Simulation summary

formula	system	method	remark	result
α-cristobalite SiO2(101) with 4.9 Q³ silanols/nm²	surface O atom (bonded to Si, and to Si of the adsorbate; level with the adsorbate-free surface's top heavy atom) beside the adsorbed product of the step O-SiMe2(NMe2)* + H → O-SiMe(NMe2)(CH2)* + H2 (earlier: SiMe2(NMe2)2 binds at O-H and loses NMe2 as HNMe2), adsorbed at an areal density of 0.61/nm²	r²SCAN ΔSCF on r²SCAN+rVV10 geometries	its lab check passed, but had no case like this; the product may have lower forms	O 1s binding energy (referenced to the vacuum level of the adsorbate-free surface, calibrated to one measured line) 537.72 eV; ΔEB(O 1s) relative to the substrate line -0.25 eV; O 1s initial-state shift vs. the substrate line -0.19 eV; final-state relaxation term in BE(O 1s) − BE(substrate O 1s) -0.06 eV
amorphous InGaZnO4 with 6.9 OH per nm²	surface O atom (bonded to H and Ga, and to Hf of the adsorbate; 0.8 Å above the adsorbate-free surface's top heavy atom) beside the adsorbed product of the step O-H* + HfCl4 → O-HfCl3* + HCl, coverage 0.86 per nm²	HSE06 ΔSCF on r²SCAN+rVV10 geometries	its lab check passed, but had no case like this; one small patch, and a learned potential made the glass; the surface is metastable, as it has a lower form; the product may have lower forms	O 1s binding energy (referenced to the vacuum level of the adsorbate-free surface, calibrated to one measured line) 537.89 eV; ΔEB(O 1s) relative to the substrate line 3.35 eV
clean m-HfO2(001)	O atom (bonded to H and C, and to Hf of the surface; donating an H bond to O) of intact adsorbed acetylacetone (enol), adsorbed at an areal density of 0.95/nm²	r²SCAN ΔSCF on r²SCAN+rVV10 geometries	its lab check passed, but had no case like this; the surface is metastable, as it has a lower form; at best metastable, as a reacted form is lower; a bond of the surface opens	O 1s binding energy (referenced to the vacuum level of the adsorbate-free surface, calibrated to one measured line) 538.46 eV; ΔEB(O 1s) relative to the substrate line 2.41 eV; O 1s initial-state shift vs. the substrate line 1.27 eV; final-state relaxation term in BE(O 1s) − BE(substrate O 1s) 1.14 eV
TiO2(101) (anatase, clean surface)	O atom (bonded to Mo, and to Ti of the surface) of intact adsorbed MoO2Cl2, adsorbed at an areal density of 0.86/nm²	PBEsol ΔSCF on r²SCAN+rVV10 geometries	its lab check passed, but had no case like this; partly dissociated, with a bond stretched by over 18%	O 1s binding energy (referenced to the vacuum level of the adsorbate-free surface, calibrated to one measured line) 536.35 eV; ΔEB(O 1s) relative to the substrate line 0.68 eV
clean C54 TiSi2(001) surface	O atom (bonded to C and Al, and to Ti of the surface) of intact adsorbed AlMe2(OiPr), adsorbed at an areal density of 0.64/nm²	PBEsol ΔSCF on r²SCAN+rVV10 geometries	its lab check passed, but had no case like this; the thin slab distorts; the surface is metastable, as it has a lower form; a bond of the surface opens	O 1s XPS peak position on a Fermi-referenced binding-energy scale calibrated with one measured line 531.95 eV
clean α-Al2O3(0001) slab	O atom (bonded to H and C, and to Al of the surface) of intact adsorbed EtOH, adsorbed at an areal density of 0.73/nm²	HSE06 ΔSCF on r²SCAN+rVV10 geometries	-	O 1s binding energy (referenced to the vacuum level of the adsorbate-free surface, calibrated to one measured line) 539.88 eV; ΔEB(O 1s) relative to the substrate line 4.65 eV
gaseous dicarbonyl(cyclopentadienyl)cobalt (CoCp(CO)2)	O atom (bonded to C; one of 2 alike), isolated, in vacuum	HSE06 ΔSCF on r²SCAN+rVV10 geometries	-	oxygen 1s ionisation energy referred to the vacuum level and calibrated against one measured line 539.10 eV; oxygen 1s core-electron binding energy shift (ΔCEBE) from O bonded to 2 H in gaseous H2O -0.80 eV
gaseous tetrachlorooxotungsten (WOCl4)	O atom (bonded to W), isolated, in vacuum	r²SCAN ΔSCF on r²SCAN+rVV10 geometries	its lab check passed, but lacked some of these elements	oxygen 1s ionisation energy referred to the vacuum level and calibrated against one measured line 538.85 eV; oxygen 1s core-electron binding energy shift (ΔCEBE) from O bonded to 2 H in gaseous H2O -1.05 eV; initial-state component of the O 1s binding energy shift with respect to O coordinated by 2 H atoms in gaseous H2O 2.33 eV; screening contribution to the O 1s binding energy shift with respect to O bound to 2 H atoms in gaseous H2O -3.38 eV
adsorbate-free Cu (111) facet	O atom (in C3H9GeO3; bonded to C and Ge) of reacted Ge(OMe)4 (split into C3H9GeO3 (on Cu) and CH3O (on Cu)), adsorbed at an areal density of 1.14/nm²	RPBE ΔSCF on r²SCAN+rVV10 geometries	its lab check passed, but had no case like this; other products may be lower	O 1s XPS peak position on a Fermi-referenced binding-energy scale calibrated with one measured line 531.46 eV
adsorbate-free W (110) facet	O atom (bonded to C, and to 2 W of the surface) of intact adsorbed HCOOH, adsorbed at an areal density of 0.88/nm²	RPBE ΔSCF on r²SCAN+rVV10 geometries	its lab check passed, but had no case like this	O 1s XPS peak position on a Fermi-referenced binding-energy scale calibrated with one measured line 531.65 eV
adsorbate-free CoSi2(111) cut to expose an intact Si-Co-Si sandwich layer	O atom (bonded to H and C) of intact adsorbed acetic acid, adsorbed at an areal density of 0.91/nm²	PBEsol ΔSCF on r²SCAN+rVV10 geometries	its lab check passed, but had no case like this; at best metastable, as a reacted form is lower	O 1s XPS peak position on a Fermi-referenced binding-energy scale calibrated with one measured line 533.38 eV
(NH2 + H)/AlN(10-10) (one Al-NH2 bond per top Al, one N-H bond per top N)	O atom (in C3H9AlNO; bonded to C and Al; accepting 2 H bonds from N) of the adsorbed product of the step N-AlMe(OiPr)* + NH3 → N-Al(NH2)(OiPr)* + CH4 (earlier: AlMe2(OiPr) monomer binds at N-H and loses Me as CH4), adsorbed at an areal density of 1.08/nm²	PBEsol ΔSCF on r²SCAN+rVV10 geometries	its lab check passed, but had no case like this; the product may have lower forms	O 1s binding energy (referenced to the vacuum level of the adsorbate-free surface, calibrated to one measured line) 535.43 eV